First-principles data

a rearranged form of amorphous SiO2 with OH, after adsorbing 1.4 HCl per nm², 1.45 nm² cell; r2SCAN+rVV10 (remark: a rebuilt layer, which a real surface needn't reach; one patch of a glass that a learned potential made); mean Bader charge of added Cl bonded to 1 Si: -0.78 e; average Cl–Si bond length of added Cl bonded to 1 Si: 2.025 Å
aluminum (111) surface, bare before adsorption, with 10.9 × 10¹⁴ O atoms/cm² adsorbed, 0.83 nm² slab cell; r2SCAN+rVV10; average Bader charge of added O at an fcc hollow site, bonded to 3 Al: -1.79 e; mean length of the bonds from added O in a face-centred cubic (fcc) hollow to its 3 Al neighbours: 1.799 Å
initially bare NiAl(110), after adsorbing 1.1 N per nm², 0.92 nm² cell; r2SCAN+rVV10; mean Bader charge (added N bonded to 3 Al and 2 Ni): -2.02 e; mean N-Al bond length (added N bonded to 3 Al and 2 Ni): 2.050 Å; mean N-Ni bond length (added N bonded to 3 Al and 2 Ni): 1.856 Å
initially bare Ni(111), after adsorbing 4.8 H per nm², 0.62 nm² cell; r2SCAN+rVV10; average Bader charge of added H at an fcc hollow site, bonded to 3 Ni: -0.29 e; mean length of the bonds from added H in a face-centred cubic (fcc) hollow to its 3 Ni neighbours: 1.696 Å
aminated (001) surface of monoclinic HfO₂, bearing bridging NH₂ and OH at 3.8 and 3.8 nm⁻², respectively, after adsorbing 5.7 HF per nm², 1.05 nm² slab cell; r2SCAN+rVV10 (remark: a rebuilt layer, which a real surface needn't reach; the starting surface has a lower form); mean Bader charge of added F bonded to 2 Hf: -0.79 e; average F–Hf bond length of added F bonded to 2 Hf: 2.131 Å
Si(100) 2×1 with both atoms of every dimer bearing one H, and F in place of 1.7 H per nm², 1.18 nm² slab cell; r2SCAN+rVV10; mean Bader charge of added F bonded to 1 Si: -0.88 e; average F–Si bond length of added F bonded to 1 Si: 1.612 Å
restructured pre-fluorinated rutile TiO₂(110) carrying terminal and bridge-bonded F, following adsorption of 5.2 HF molecules per nm², 1.15 nm² slab cell; r2SCAN+rVV10 (remark: a rebuilt layer, which a real surface needn't reach; sensitive to the slab's thickness); mean Bader charge of added H bonded to 1 O: 0.65 e; average H–O bond length of added H bonded to 1 O: 0.973 Å
initially bare Cu(110), after adsorbing 11.2 Br per nm², 0.72 nm² cell; r2SCAN+rVV10 (remark: a rebuilt layer, which a real surface needn't reach); mean Bader charge of added Br bonded to 2 Cu: -0.45 e; average Br–Cu bond length of added Br bonded to 2 Cu: 2.355 Å
GaN(0001), with OH on three in four of the top Ga atoms and H2O on the rest, after adsorbing 7.6 HCl per nm², 1.05 nm² cell; r2SCAN+rVV10 (remark: a rebuilt layer, which a real surface needn't reach; the polar slab has an unscreened field; the starting surface has a lower form); mean Bader charge of added H bonded to 1 N: 0.35 e; average H–N bond length of added H bonded to 1 N: 1.019 Å
initially bare AlN(10-10), after adsorbing 9.7 HCl per nm², 0.93 nm² cell; r2SCAN+rVV10 (remark: a rebuilt layer, which a real surface needn't reach); mean Bader charge of added H bonded to 1 N: 0.39 e; average H–N bond length of added H bonded to 1 N: 1.025 Å
hydroxylated monoclinic ZrO₂(1̄11) surface bearing 4.5 bridging OH/nm², after 4.5 OH/nm² were substituted by Br, 1.33 nm² slab cell; r2SCAN+rVV10; mean Bader charge of added Br bonded to 2 Zr: -0.64 e; average Br–Zr bond length of added Br bonded to 2 Zr: 2.822 Å
Cl-substituted α-Al₂O₃(0001) (initially bare, 2.9 O replaced per nm², 2 Cl per replaced O), 1.37 nm² slab cell; r2SCAN+rVV10; mean Bader charge of added Cl bonded to 1 Al: -0.83 e; average Cl–Al bond length of added Cl bonded to 1 Al: 2.101 Å
TiN(111), with a full layer of O in the places of the next N, after adsorbing 3.2 F per nm², 0.93 nm² slab cell; r2SCAN+rVV10 (remark: a rebuilt layer, which a real surface needn't reach); mean Bader charge of added F bonded to 1 Ti: -0.61 e; average F–Ti bond length of added F bonded to 1 Ti: 1.753 Å
initially bare bixbyite In2O3(111), after adsorbing 10.1 H per nm², 1.78 nm² cell; r2SCAN+rVV10 (remark: a rebuilt layer, which a real surface needn't reach; electrons probably enter the slab's conduction band, so it's sensitive to the cell and method); mean Bader charge of added H bonded to 1 O: 0.58 e; average H–O bond length of added H bonded to 1 O: 0.971 Å